Computed values

formula  space group  theory  ε_misfit on AlN(0001) (best match with symmetry retained) [%]  minimum matching area on AlN(0001) within 2% lattice mismatch [Å²]  ε_misfit for the best simple lattice match to AlN(0001) without symmetry breaking [%]  in-plane strain for the best simple epitaxial match to (0001)-oriented AlN [%]
Sc5Zr3N8  R-3m  DFT (r2SCAN)  3.0  109  3.0  3.0
hexagonal Ta4GaC3  #194  DFT (r2SCAN)  1.0  8  1.0  1.0
rhombohedral Hf5Ga2C3  #166  DFT (r2SCAN)  5.5  109  5.5  5.5